Simulation summary

At the r²SCAN level, rhombohedral Ir<sub>7</sub>Np<sub>12</sub> (R-3, No. 148) shows a net spin moment of 2.61 Bohr magnetons per atom. According to r²SCAN+rVV10, Tl2CdBr4 (P21) has a net spin moment of 0.00 Bohr magnetons per atom. According to r²SCAN, rhombohedral BaCd<sub>2</sub>P<sub>2</sub>O<sub>8</sub> (R-3, No. 148) has a net spin moment of 0.00 Bohr magnetons per atom. According to r²SCAN+rVV10, cubic La<sub>2</sub>PCl<sub>3</sub> (Pn-3m, No. 224) has a net spin moment of 0.00 Bohr magnetons per atom. According to HSE06, monoclinic Lu<sub>2</sub>PbF<sub>8</sub> (Cm, No. 8) has a net spin moment of 0.00 Bohr magnetons per atom. According to r²SCAN, diopside (MgCaSi<sub>2</sub>O<sub>6</sub>) has a net spin moment of 0.00 Bohr magnetons per atom. According to HSE06+D3, CdI2 (R-3m) has a net spin moment of 0.00 Bohr magnetons per atom. According to HSE06, B2O2NH (C2) has a net spin moment of 0.00 Bohr magnetons per atom. According to HSEsol, stibnite Sb<sub>2</sub>S<sub>3</sub> (Pnma, No. 62) has a net spin moment of 0.00 Bohr magnetons per atom. According to r²SCAN+U+rVV10, orthorhombic MnI<sub>2</sub> (Pna2<sub>1</sub>, No. 33) has a net spin moment of 0.00 Bohr magnetons per atom. According to r²SCAN, rhombohedral Co<sub>8</sub>Mn<sub>5</sub>Ge<sub>3</sub> (R-3m, No. 166) has a net spin moment of 1.44 Bohr magnetons per atom. According to r²SCAN, Hg2CdO2(SeO4) (P-1) has a net spin moment of 0.00 Bohr magnetons per atom. At the r²SCAN level, tetragonal Ac<sub>2</sub>O<sub>2</sub>S (I4/mmm, No. 139) shows a net spin moment of 0.00 Bohr magnetons per atom. At the r²SCAN level, tetragonal Mn<sub>2</sub>SrSiAs (P4/mmm, No. 123) shows a net spin moment of 0.00 Bohr magnetons per atom. At the PBE level, MnNi3Ge (P4/nmm) shows a net spin moment of 0.00 Bohr magnetons per atom. At the PBEsol level, KN3 (R-3m) shows a net spin moment of 0.00 Bohr magnetons per atom. According to PBE, cubic Ni<sub>5</sub>Y (F-43m, No. 216) has a net spin moment of 0.28 Bohr magnetons per atom. At the r²SCAN level, monoclinic NbTaLu<sub>2</sub>O<sub>8</sub> (P2, No. 3) shows a net spin moment of 0.00 Bohr magnetons per atom. According to HSE06, hexagonal AgLa<sub>3</sub>GeS<sub>7</sub> (P6<sub>3</sub>, No. 173) has a net spin moment of 0.00 Bohr magnetons per atom. According to r²SCAN+rVV10, monoclinic As<sub>2</sub>Se<sub>3</sub> (P2<sub>1</sub>/c, No. 14) has a net spin moment of 0.00 Bohr magnetons per atom. According to PBE, tetragonal AuBaF (P4/nmm, No. 129) has a net spin moment of 0.00 Bohr magnetons per atom. At the r²SCAN level, tetragonal IrRhMn (I4mm, No. 107) shows a net spin moment of 0.00 Bohr magnetons per atom. According to r²SCAN+D4, C3H2N2Cl12 (P1) has a net spin moment of 0.00 Bohr magnetons per atom. At the r²SCAN+rVV10 level, trigonal Li<sub>2</sub>MnO<sub>6</sub>H<sub>6</sub> (P31c, No. 159) (remark: the magnetic order is undecided) shows a net spin moment of 0.00 Bohr magnetons per atom. According to PBE, beta-AlLiO<sub>2</sub> has a net spin moment of 0.00 Bohr magnetons per atom. At the optB86b-vdW level, orthorhombic AgTlS (Cmcm, No. 63) shows a net spin moment of 0.00 Bohr magnetons per atom. According to r²SCAN+rVV10, NbW3S8 (Pmm2) has a net spin moment of 0.00 Bohr magnetons per atom. At the r²SCAN level, SrAl2UO6 (Pmn21) (remark: the magnetic order is undecided) shows a net spin moment of 0.20 Bohr magnetons per atom. At the r²SCAN level, hexagonal AgZr<sub>5</sub>Sb<sub>3</sub> (P6<sub>3</sub>/mcm, No. 193) shows a net spin moment of 0.00 Bohr magnetons per atom. At the r²SCAN level, Ag2La2Ti3O10 (I4/mmm) shows a net spin moment of 0.00 Bohr magnetons per atom. At the r²SCAN level, rhombohedral Zn<sub>9</sub>Cu<sub>8</sub>La<sub>2</sub> (R-3m, No. 166) shows a net spin moment of 0.00 Bohr magnetons per atom. At the PBE level, CsCl-type PtHf shows a net spin moment of 0.00 Bohr magnetons per atom.